Computed values

compound & symmetry & functional & calculated VBM–CBM gap [eV] \\
\hline
potassium aluminium hydride (KAlH$_{4}$) & Cmcm, #63 & r2SCAN & 5.58 \\
CdC2O5 & C2 & HSE06 & 5.58 \\